Computed values

Task: estimate the mBEEF result for GaAl$_{3}$Bi$_{4}$O$_{12}$ (P2) (remark: doubtful: it includes the strain energy of another functional's geometry).
Answer: alloy formation enthalpy from the Pcca parent compounds BiGaO$_{3}$ and BiAlO$_{3}$ 1.450 meV atom⁻¹

Task: estimate the LDA result for sulfur replacing bromine in PtCl2Br2 (P-1) (1 in 14).
Answer: net μ$_{spin}$ per cell 1 μ_B and largest on-site spin moment 0.352 μ_B

Task: estimate the r2SCAN+SOC result for a neutral Ir vacancy in PdIr$_{2}$Si$_{2}$ (P4/mbm) (40-atom supercell).
Answer: density of states within about 0.4 eV of the Fermi energy 0.332 states/eV per atom

Task: estimate the r2SCAN result for a (0001) film of Sc3Zr (about 8 Å thick, with Hf for the outermost Sc).
Answer: density of states within about 0.2 eV of the Fermi energy 1.742 states/eV per atom

Q: What does vdW-DF2 give for the (1 1 0) facet of TaRb$_{2}$F$_{2}$Br$_{4}$ (C2/m) (5.9 Å slab)?
A: The density of states within about 0.2 eV of the Fermi energy is 0.568 states/eV per atom.

Task: estimate the r2SCAN result for Sr3Al2Sn2 (Immm).
Answer: formation energy per atom -0.62 eV atom⁻¹

Task: estimate the r2SCAN result for the (11$\bar{2}$0) facet of AlGaBa (P$\bar{6}$m2) (8.9 Å slab) (remark: doubtful).
Answer: density of states within about 0.2 eV of the Fermi energy 0.510 states/eV per atom

Task: estimate the HSE06 result for neutral interstitial F in Cd$_{3}$MgSeTe$_{3}$ (P3m1) (32-atom supercell).
Answer: calculated largest E$_{g}$ near the Fermi energy 1.413 eV and calculated HOMO-LUMO energy gap ΔE$_{HL}$ 0.000 eV

Q: What does r2SCAN give for Cl substituting for O in antiperovskite Ba3SnO (Pm-3m) (1 in 8) (remark: doubtful)?
A: The net μ$_{spin}$ per cell is 0.003 μ_B and the largest on-site spin moment is 0.000 μ_B.

Q: What does BEEF-vdW give for SnGa$_{2}$NiAg$_{2}$La$_{3}$ (Amm2)?
A: The volume is 24.1 Å^3/atom.

Task: estimate the HSE06 result for S incorporated on the O sublattice (next to 2 Ir) in pyrochlore yttrium iridate (1 of 28 replaced) (remark: doubtful: it includes the strain energy of another functional's geometry).
Answer: substitutional energy 2.92 eV

Task: estimate the AM05 result for a substitutional Ta impurity in W (tungsten) (Im$\bar{3}$m) (1 of 32 replaced).
Answer: density of states within about 0.4 eV of the Fermi energy 0.492 states/eV per atom

Q: What does LDA give for a sheet of C3N2H4I (C2/m) (1 layer)?
A: The m$_{h}$* (harmonic average over directions) is 8.890 m₀.

Q: What does PET-MAD-S 1.6 (machine-learned potential) give for a neutral Zr vacancy (next to 1 N) in Nb$_{2}$Zr$_{2}$CN (P4mm) (pure-element reservoirs, 24-atom supercell)?
A: The formation energy E$_{f}$ is 2.96 eV.

Task: estimate the HSE06 result for the (1 0 0) facet of AlInO$_{3}$ (Pnma) (10.5 Å slab).
Answer: average nearest-neighbour interatomic distance 1.911 Å, extent of the slab's atomic coordinates along the surface normal 9.639 Å and minimum distance between any two atoms 1.785 Å

In experiments on bulk Ga2S3 (Cc), the band gap is 3.2 eV.
Q: What does HISS give for an atomically thin sheet of Ga$_{2}$S$_{3}$ (gallium(III) sulfide) (Cmc2$_{1}$) (2 layers thick)?
A: The calculated smallest direct gap is 3.396 eV and the m$_{h}$* (harmonic average over directions) is 0.661 m₀.

Q: What does r2SCAN give for the (11-20) surface of CoPdNi2 (R3m) (7.7 Å film)?
A: The E$_{surf}$ is 1.99 J m-2.

Task: estimate the r2SCAN+SOC result for the (100) surface of Zr3Nb2N5 (C2/m) (13.8 Å film).
Answer: E$_{surf}$ 2.54 J m-2

Task: estimate the MS-PBEl result for a neutral Te vacancy (next to 1 Ag, 2 Ge and 3 La) in AgLaGeTe$_{3}$ (P2$_{1}$/m) (pure-element reservoirs, 24-atom supercell) (remark: doubtful: it includes the strain energy of another functional's geometry).
Answer: formation energy E$_{f}$ 2.24 eV

Q: What does PBEsol give for a neutral In-on-Ag antisite in In$_{2}$Ag (Fm$\bar{3}$m) (24-atom supercell, In-rich conditions) (remark: doubtful)?
A: The formation energy E$_{f}$ is 0.33 eV.

Task: estimate the r2SCAN result for NaLiBe2Sb2 (P4mm).
Answer: volume 20.1 Å^3/atom

Task: estimate the HISS result for the (1 0 0) facet of Ag$_{2}$BaBSe$_{4}$ (I$\bar{4}$2m) (17.0 Å slab) (remark: doubtful: it includes the strain energy of another functional's geometry).
Answer: E$_{surf}$ 0.39 J m-2

Task: estimate the r2SCAN+rVV10 result for Zn incorporated on the Cu sublattice in CuFr$_{2}$F$_{6}$ (Fm$\bar{3}$m) (1 of 4 replaced) (remark: doubtful: the cells may differ in a second way, such as a distortion that only some of them made, so their differences needn't come from the stated change).
Answer: substitutional energy -0.67 eV

Task: estimate the HSE06 result for a neutral S-on-Cu antisite in CuS$_{2}$ (copper disulfide) (R$\bar{3}$m) (24-atom supercell).
Answer: density of states within about 0.4 eV of the Fermi energy 0.286 states/eV per atom